Computed values

Compound  Symmetry  Functional  Result
Sc7RhCl12  R-3  DFT-r2SCAN  mean atoms-in-molecules (AIM) charge on Sc 1.70 e; mean atoms-in-molecules (AIM) charge on Rh -2.60 e; mean atoms-in-molecules (AIM) charge on Cl -0.78 e
SrRhZn4  Pmma  DFT-r2SCAN  ε″ (interband, 0.5 eV) 105; ε″ (interband, 0.75 eV) 64; ε″ (interband, 1 eV) 38; ε″ (interband, 1.25 eV) 33; ε″ (interband, 1.5 eV) 23; ε″ (interband, 2 eV) 13
C9H13NOS2  P21/m  r²SCAN + SOC  SOC-induced valence-band spin splitting 0.00 meV; spin-splitting coefficient α_VB 0.00 eV Å; CB spin splitting 0.00 meV; conduction-band spin-splitting constant α 0.00 eV Å
KCe3Br8  C2/m  r²SCAN+U shifted to the HSE06 gap  theoretical offset of the absorption onset above the band gap 0.13 eV; direct absorption edge (α = 10 μm⁻¹) 3.33 eV; direct-transition absorption coefficient α(589 nm) 3.0 per μm; η_max of an ideal 0.5 μm thick solar cell (direct transitions only) 25.0 %
Bi6Ti3TeO18  P1  DFT-r2SCAN  mean atoms-in-molecules (AIM) charge on Bi 2.00 e; mean atoms-in-molecules (AIM) charge on Ti 2.31 e; mean atoms-in-molecules (AIM) charge on Te 3.46 e; mean atoms-in-molecules (AIM) charge on O -1.24 e
NaLi2AsS4  Pmn21  DFT-r2SCAN  theoretical E_gap 2.55 eV
Na3Pa3UN8  R-3m  DFT-r2SCAN  CBM effective mass 11.00 m₀
KMgZnBr5  C2/c  r²SCAN+rVV10  mean atoms-in-molecules (AIM) basin volume for K 22.1 Å³; mean atoms-in-molecules (AIM) basin volume for Mg 6.0 Å³; mean atoms-in-molecules (AIM) basin volume for Zn 13.7 Å³; mean atoms-in-molecules (AIM) basin volume for Br 38.9 Å³